According to r2SCAN, the (010) Ba2HgO2Br2 surface in C2/m (film thickness 6.4 Å) has an IP of 5.00 eV.
According to r2SCAN+D3(BJ)-ATM+SOC, the (11-20) surface of LuTeH in P-6m2 (3.9 Å film) has an IP of 5.65 eV.
According to HSE06, the (010) facet of sodium bismuth niobium oxide (NaBi2NbO6) in P2_1/c (film thickness 9.1 Å) has an IP of 6.22 eV.
At the r2SCAN+D4 level, a sheet of SiSe in Cmc21 (2 layers) shows an IP of 4.91 eV.
According to PBEsol, the (001) surface of LaSbO4 in I41/a (8.7 Å film) has an IP of 7.12 eV.
At the LDA level, the (11-20) facet of magnesium mercury zinc sulfide (MgHgZn2S4) in R3m (film thickness 5.9 Å) shows an IP of 6.15 eV.
At the MS2 level, a 2D slab of IrSF in P3m1 (1 layer thick) (remark: doubtful) shows an IP of 5.87 eV.
At the HISS level, the (010) IrPTe surface in Pca2_1 (film thickness 12.1 Å) shows an IP of 5.64 eV.
At the r2SCAN+rVV10 level, a 2D slab of hafnium titanium selenide (HfTi2Se6) in P-31m (1 layer thick) shows an IP of 5.48 eV.
According to HSE06, a 2D slab of GeS (remark: doubtful) has an IP of 7.07 eV.
At the r2SCAN level, the (10-11) surface of SrAg2Te2 in P-3m1 (3.5 Å film) shows an IP of 4.27 eV.
According to r2SCAN, the (110) surface of KNaZnO2 in C2/c (9.7 Å film) has an IP of 3.10 eV.